Simulation summary

Compound, Symmetry, System, Functional, Result
Zn2Au2Ba, I4/mmm, 197Au Mössbauer spectrum, r2SCAN, quadrupole splitting (Au) -1.06 mm/s; field gradient Vzz (Au) -9.98 ×10²¹ V/m²; field gradient's asymmetry (Au) 0.00
IrRh2Rb3Se6, C2/m, 193Ir Mössbauer spectrum, r2SCAN, quadrupole splitting (Ir) 1.08 mm/s; field gradient Vzz (Ir) 7.03 ×10²¹ V/m²; field gradient's asymmetry (Ir) 0.00
Ca2Ir2P, C2/c, 193Ir Mössbauer spectrum, r2SCAN, quadrupole splitting (Ir) -6.55 mm/s; field gradient Vzz (Ir) -37.8 ×10²¹ V/m²; field gradient's asymmetry (Ir) 0.89
Au4Mg2YCa, P4/mmm, 197Au Mössbauer spectrum, r2SCAN, quadrupole splitting (Au) -0.24 mm/s; field gradient Vzz (Au) -2.01 ×10²¹ V/m²; field gradient's asymmetry (Au) 0.84
SnAu2Mg7, I4/mmm, 197Au Mössbauer spectrum, r2SCAN, quadrupole splitting (Au) 0.05 mm/s; field gradient Vzz (Au) 0.50 ×10²¹ V/m²; field gradient's asymmetry (Au) 0.00
Sn4Zn3IrSr2, P-4m2, 193Ir Mössbauer spectrum, r2SCAN, quadrupole splitting (Ir) -0.82 mm/s; field gradient Vzz (Ir) -5.29 ×10²¹ V/m²; field gradient's asymmetry (Ir) 0.00
IrRu2Nb, P4/mmm, 193Ir Mössbauer spectrum, r2SCAN, quadrupole splitting (Ir) -0.62 mm/s; field gradient Vzz (Ir) -4.01 ×10²¹ V/m²; field gradient's asymmetry (Ir) 0.00
Ba6PdAu2, Pnnm, 197Au Mössbauer spectrum, r2SCAN, quadrupole splitting (Au) 0.55 mm/s; field gradient Vzz (Au) 4.78 ×10²¹ V/m²; field gradient's asymmetry (Au) 0.70
IrTi2Hf, Immm, 193Ir Mössbauer spectrum, r2SCAN, quadrupole splitting (Ir) 3.43 mm/s; field gradient Vzz (Ir) 22.1 ×10²¹ V/m²; field gradient's asymmetry (Ir) 0.20
AuCu2Sr2, C2/m, 197Au Mössbauer spectrum, r2SCAN, quadrupole splitting (Au) 2.47 mm/s; field gradient Vzz (Au) 23.3 ×10²¹ V/m²; field gradient's asymmetry (Au) 0.05
SnAu2Sr, Pnma, 197Au Mössbauer spectrum, r2SCAN, quadrupole splitting (Au) -2.91 mm/s; field gradient Vzz (Au) -25.8 ×10²¹ V/m²; field gradient's asymmetry (Au) 0.62
IrMgY2O6, P2_1/c, 193Ir Mössbauer spectrum, r2SCAN, quadrupole splitting (Ir) -4.74 mm/s; field gradient Vzz (Ir) -30.5 ×10²¹ V/m²; field gradient's asymmetry (Ir) 0.21